DFT results

Formula & Space group & System & Functional & Remark & Result \\
\hline
AsH3 adsorbed on hydroxylated wurtzite ZnO(0001), with 5.6 bridging OH per nm² & - & coverage 0.92 per nm², intact & RPBE-D3//r2SCAN+rVV10 & not checked against measurements; the slab has an unscreened polarization field & adsorption energy (negative if bound) -0.43 eV \\
elementary step Nb(CH$_{3}$)$_{3}$Cl$_{2}$(ads) + Si(ads) → Nb(CH$_{3}$)$_{3}$Cl(ads) + SiCl(ads) on Si-terminated NbSi$_{2}$(10-12) at a precoverage of 13.7 Si nm⁻² & - & surface cell area 1.53 nm² & RPBE//rev-vdW-DF2 & the layer has a lower arrangement that the search missed; the surface itself rearranges & energy of the transition state less that on the clean surface, both relative to the gas 0.58 eV \\
hexagonal TaN (tantalum nitride) & P-62m, #189 & S trapped at a vacancy of N & r²SCAN & not checked against measurements; the small cell strains the interstitial, raising its energy & log10 of the vacancies per host atom needed to trap half of the S (100 °C) -53.6; log10 of the vacancies per host atom needed to trap half of the S (400 °C) -29.5; log10 of the vacancies per host atom needed to trap half of the S (800 °C) -18.3 \\
HfO2 & Pca21 & Si on Hf's site next to Si on Hf's site, charge -1, spin 1/2, about C1 symmetry, nucleus: O with 1 Si at 1.65 Å and 2 Hf at 2.19 to 2.21 Å, 1.65 Å from the atom with the most spin & PBEsol on HSE06 geometries & this charge is never the stable one; the electron may be partly the host's own & isotropic ¹⁷O hyperfine coupling a -69.3 MHz; axial ¹⁷O hyperfine coupling b (A∥ = a + 2b) -11.5 MHz; quadrupole coupling eQVzz/h of ¹⁷O 3.03 MHz; net spin on the atom (in its Voronoi cell) 0.073 electrons \\
Na$_{2}$Si$_{2}$O$_{5}$ in the amorphous state & - & reaction Na-O + H2 → Na-H + H-O of one molecule with one Na-O bond, at a representative 2.24 Å Na–O bond, with the attacked Na coordinated by 5 O, and the leaving O by 1 Si and 3 Na at 86°, 116° and 120° to that bond & r2SCAN on r2SCAN+rVV10 geometries & barely checked against measurements; a learned potential made the glass; other bonds change too; probably about 0.2 eV too low, to judge by coupled cluster on molecules; the search is unsure in glasses with a metal; the attacked bond doesn't fully break; includes a lasting rearrangement of the glass & transition-state energy (relative to the free gas and the empty glass) 1.67 eV \\
c-indium oxide & - & carbon-hydrogen pair (C$_{O}$–H$_{i}$), spin state with total moment 1 μB for defect charge +2 and 0 μB for defect charge +1 & r²SCAN & it has rearranged away from the named sites; one charge is never the lowest (negative U); the host also self-traps holes; from an extrapolated curve; such barriers missed their lab check, and real ones can be far lower & Marcus capture barrier (hole capture at charge +1) 0.11 eV \\
hydroxylated (101) face of α-cristobalite SiO$_{2}$ with 4.9 OH nm⁻² present as single silanols & - & band of the antisymmetric Si-O stretch of O bonded to two Si and Y (one mode per cell) at the reacting site after the step Y-O-H* + HfCl4 → Y-O-HfCl3* + HCl (earlier: YCp3 binds at O-H and loses Cp as CpH, then H2O replaces the grafted group's Cp with OH, releasing CpH (twice)), cell area 1.6 nm² & GGA-PBEsol & such values missed their lab check in r2SCAN+rVV10; another conformer than in r2SCAN+rVV10; one OH had gained or lost an atom beforehand, which the equation doesn't show; the product may have lower forms & harmonic wavenumber 1006 cm-1 \\
amorphous ternary oxide containing indium and gallium in a mole ratio of 1 to 5 & - & O atom (neighbours Ga at 1.83 Å (which has 4 O), Ga at 1.86 Å (4 O), In at 2.07 Å (5 O)), defect-free, melt-quenched sample 6, broadened by 1 eV, energy scale aligned to the experimental peak of ZnO & LAK with a full core hole on r2SCAN geometries & such values missed their lab check; a learned potential made the glass & onset of the O K-edge absorption (where the cross-section reaches 0.25 Mb) 532.76 eV; centroid of the O K-edge absorption (over 528 to 548 eV) 538.68 eV; peak energy of the O K-edge absorption (1st of 3 peaks) 534.8 eV; peak energy of the O K-edge absorption (2nd of 3 peaks) 540.3 eV; peak energy of the O K-edge absorption (3rd of 3 peaks) 544.1 eV \\
gaseous MnCp(CO)2(NCMe)⁻ & - & doublet, in loosely held pieces, anion of: (acetonitrile)dicarbonyl(cyclopentadienyl)manganese & ωB97X-D3(BJ) & - & Hirshfeld charge on the Mn atom -0.03 e; Hirshfeld spin population on the Mn atom 1.28 \\
amorphous ternary oxide containing indium and gallium in a mole ratio of 2 to 1 & - & O atom (neighbours Ga at 1.80 Å (which has 4 O), Ga at 1.85 Å (4 O), In at 2.24 Å (6 O); 1.92 Å from the defect) at an O vacancy (charge +2; the missing O was bonded to 3 Ga; nearest metals Ga at 2.2 Å, Ga at 2.5 Å, Ga at 2.6 Å, Ga at 2.8 Å and Ga at 3.1 Å), 1 eV broadening applied, energy calibrant: measured ZnO peak & r2SCAN with half a core hole & not checked against measurements; a learned potential made the glass; the structure isn't a minimum in HSE06 & peak cross-section of the O K-edge absorption (1st of 4 peaks) 1.13 Mb; peak cross-section of the O K-edge absorption (2nd of 4 peaks) 0.84 Mb; peak cross-section of the O K-edge absorption (3rd of 4 peaks) 0.58 Mb; peak cross-section of the O K-edge absorption (4th of 4 peaks) 0.51 Mb \\
O vacancy with added N near the interface of La-doped HfO$_{2}$/SiO$_{2}$ on Si(001) & - & 0.2 Å into amorphous HfO$_{2}$ from interface 2, the first SiO$_{2}$/HfO$_{2}$ interface & HSE & one site in one model; not checked against measurements & binding energy (positive if bound) relative to a free N atom (charge +1 before and after) 2.77 eV; binding energy (positive if bound) relative to a free N atom (charge 0 before and after) 5.07 eV \\
wurtzite GaN & P63mc & interstitial Ag, charge +2, spin 1/2, about Cs symmetry, nucleus: Ga with 4 N at 1.90 to 1.95 Å, 1.9 Å from the atom with the most spin & r2SCAN on HSE06 geometries & - & quadrupole coupling eQVzz/h of ⁶⁹Ga 16.6 MHz; net spin on the atom (in its Voronoi cell) -0.006 electrons \\